At the rVV10 level, RhO2F6 [P-1, #2] shows a cell parameter a of 4.865 Å, a lattice parameter b of 5.046 Å, a c of 5.108 Å, a density ρ of 3.417 g/cc, an average nearest-neighbor distance of 1.725 Å and a distance from rhodium to the closest atom in its first coordination shell of 1.875 Å.
According to HSE06, Sr2Mn2OTe2F2 [I4/mmm, #139] has a cell parameter a of 4.228 Å, a c of 20.56 Å, a density ρ of 5.370 g/cc, an average nearest-neighbor distance of 2.485 Å, a distance from oxygen to the closest atom in its first coordination shell of 2.114 Å and a longest O bond length in the first coordination shell of 2.114 Å.
At the PBEsol level, Al2BAs3 [Imm2, #44] shows a cell parameter a of 3.751 Å, a lattice parameter b of 11.40 Å, a c of 5.459 Å, a density ρ of 4.118 g/cc, an average nearest-neighbor distance of 2.212 Å and a distance from aluminum to the closest atom in its first coordination shell of 2.422 Å.
At the r2SCAN level, SnGe2 [P-3m1, #164] shows a cell parameter a of 4.233 Å, a c of 10.38 Å, a density ρ of 5.445 g/cc, an average nearest-neighbor distance of 2.512 Å, a distance from germanium to the closest atom in its first coordination shell of 2.460 Å and a longest Ge bond length in the first coordination shell of 2.617 Å.
At the r2SCAN+D3(BJ) level, AsOF [Pna21] shows a cell parameter a of 5.960 Å, a lattice parameter b of 7.775 Å, a c of 4.325 Å, a density ρ of 3.642 g/cc, an average nearest-neighbor distance of 1.770 Å and a distance from oxygen to the closest atom in its first coordination shell of 1.773 Å.
At the HSE06 level, Mg3ZnO4 [Pmmm, #47] shows a cell parameter a of 2.988 Å, a lattice parameter b of 4.219 Å, a c of 5.969 Å, a density ρ of 4.464 g/cc and an average nearest-neighbor distance of 2.101 Å.
According to PBEsol, Pb4S3Se [C2/m, #12] has a cell parameter a of 13.96 Å, a lattice parameter b of 4.209 Å, a c of 7.289 Å, a density ρ of 7.905 g/cc, an average nearest-neighbor distance of 2.964 Å and a conventional unit cell angle β of 100.0 °.
At the r2SCAN level, BaIrPdO6 [P312, #149] (-2.4% biaxial strain in the (0001) plane) shows a cell parameter a of 5.103 Å, a c of 5.921 Å, a density ρ of 6.615 g/cc, an average nearest-neighbor distance of 2.012 Å, a distance from palladium to the closest atom in its first coordination shell of 1.982 Å and a longest Pd bond length in the first coordination shell of 1.982 Å.
According to r2SCAN, Cd5HgSe4Te2 [P3m1, #156] (+1.5% uniaxial strain along [11-20]) has a cell parameter a of 4.436 Å, a c of 21.70 Å, a density ρ of 5.924 g/cc, an average nearest-neighbor distance of 2.687 Å, a distance from cadmium to the closest atom in its first coordination shell of 2.657 Å and a longest Cd bond length in the first coordination shell of 2.841 Å.
According to r2SCAN, Zr8AgAuIn2 [C2/m, #12] has a cell parameter a of 8.697 Å, a lattice parameter b of 8.716 Å, a c of 7.198 Å, a density ρ of 8.072 g/cc, an average nearest-neighbor distance of 3.071 Å and a conventional unit cell angle β of 107.6 °.
According to rVV10, Sb6S3Se2Te4 [Cm] has a cell parameter a of 21.76 Å, a lattice parameter b of 4.189 Å, a c of 10.32 Å, a density ρ of 5.466 g/cc, an average nearest-neighbor distance of 2.865 Å and a conventional unit cell angle β of 105.1 °.
At the HSE06+D3 level, SbSeCl [C2/m] (+2% biaxial strain in the (100) plane) shows a cell parameter a of 12.70 Å, a lattice parameter b of 4.021 Å, a c of 8.784 Å, a density ρ of 4.518 g/cc, an average nearest-neighbor distance of 2.662 Å and a distance from selenium to the closest atom in its first coordination shell of 2.595 Å.